DFT results

Compound & Case & Theory & Remark & Result \\
\hline
W adatom on free-standing N-doped monovacancy graphene, with the 3 atoms around the C vacancy replaced by N & - & HSE06+rVV10 on r²SCAN+rVV10 geometries & the same calculation in r2SCAN+rVV10 missed its lab check; a lower state that displaces an atom of the sheet isn't counted & binding energy at the most stable site, relative to the free atom (positive = bound) 5.61 eV; most favourable site energy, adatom on the perfect sheet taken as zero -5.06 eV \\
Σ9(114)[1$\bar{1}$0] symmetric tilt GB in fcc Ir & - & r²SCAN & a lower structure may exist & shortest Ir–Ir interatomic distance 2.56 Å \\
sodium adatom on free-standing single-layer 1T-PtSe$_{2}$ & - & rev-vdW-DF2 & depends on the cell's size; not checked against measurements & binding energy of the free neutral atom to the sheet (positive if bound) 1.63 eV \\
Rh_i in amorphous Ru$_{72}$B$_{28}$ & seeded in the largest open-volume sites and relaxed, site-averaged & r²SCAN & a learned potential made the glass & Bader effective charge of Rh at its stable site, positive for electron loss -0.20 e; atomic volume of Rh at its relaxed site from Bader analysis 13.7 Å3; m_Rh at the local minimum 0.0 μB; distance from Rh to its nearest neighbor at rest 2.13 Å \\